4-atom Zn cluster on bare β-Si3N4(0001), unreacted adsorbed state | GGA-PBEsol (remark: the same calculation in r2SCAN+rVV10 missed its lab check; the surface is metastable, as it has a lower form) | ΔE(upright or heaped − flat-lying) 0.41 eV
magnesium cluster (n = 4) on a bare MgO(100) substrate, unreacted adsorbed state | GGA-PBEsol (remark: the same calculation in r2SCAN+rVV10 missed its lab check; a larger cell may hold a lower, longer shape) | ΔE(upright or heaped − flat-lying) -0.34 eV
Sn_2 on TiN(111):O, with O in all sites of the next N layer, unreacted adsorbed state | r2SCAN+rVV10 (remark: this method missed its lab check; the heaped form may be barely stable, or a saddle; an idealized termination) | ΔE(upright or heaped − flat-lying) 1.33 eV
cluster of 4 Pd atoms on the clean rutile TiO2(110) surface, unreacted adsorbed state | rev-vdW-DF2 (remark: the same calculation in r2SCAN+rVV10 missed its lab check; depends on the slab's thickness) | ΔE(upright or heaped − flat-lying) 0.08 eV
a 2-atom Sb cluster on bare TaC(100), unreacted with the surface | r2SCAN+rVV10 (remark: this method missed its lab check; the flat form may be barely stable, or a saddle) | ΔE(upright or heaped − flat-lying) 1.56 eV
Ni_5 cluster on 1L-MoTe2, unreacted adsorbed state | rev-vdW-DF2 (remark: the same calculation in r2SCAN+rVV10 missed its lab check; an atom lies within the surface; rests on an intact structure that is metastable against reacting with the surface; the flat form isn't level) | ΔE(upright or heaped − flat-lying) -0.43 eV
supported Nb cluster of 4 atoms on α-SiO2(101) (cristobalite) with 4.9 single SiOH/nm², unreacted adsorbed state | HSE06+D3(BJ)//r2SCAN+rVV10 (remark: the same calculation in r2SCAN+rVV10 missed its lab check; may include a change of the surface itself; rests on an intact structure that is metastable against reacting with the surface; a lower structure may have been missed; the heaped form may be barely stable, or a saddle) | ΔE(upright or heaped − flat-lying) 0.65 eV